Simulation summary

Au(111)/wz-GaN(0001)/Au(111) heterostructure under short-circuit conditions, 8 cation planes thick, fcc Au strained to fit the film, abrupt single-domain model, at the interface that the polarization points away from / r2SCAN+rVV10 (remark: not checked against measurements) / number of contacts per unit area between film N and electrode Au atoms 11.4 per nm² / shortest distance from a film nitrogen atom to an electrode gold atom 2.17 Å / ⟨d⟩ of N(film)–Au(electrode) contacts 2.27 Å / number of contacts per unit area between film Ga and electrode Au atoms 11.4 per nm² / shortest distance from a film gallium atom to an electrode gold atom 2.96 Å / ⟨d⟩ of Ga(film)–Au(electrode) contacts 2.98 Å